Simulation summary

Calculations on Bi4SOSe2Cl4 (Cm, no. 8) (+1.5% uniaxial strain along [001]) with DD-RSH-CAM yield a computed min. direct gap of 2.561 eV.

Calculations on KMgBN2 (I-4m2) with BLYP yield a softest optical mode frequency at q = 0 (negative if unstable) of -200.9 cm^-1.

With DFT (r2SCAN), we obtain for ZnGaNO (Pca21, no. 29) a lattice parameter a of 5.561 Å, a length of lattice vector b of 6.410 Å, a c of 5.206 Å, a mass density of 5.910 g/cm3 and an avg. NN distance rNN of 1.933 Å.

With SevenNet-0 (machine-learned potential), we obtain for BeHgGeS4 (I-4, no. 82) a formation enthalpy of -0.46 eV atom⁻¹.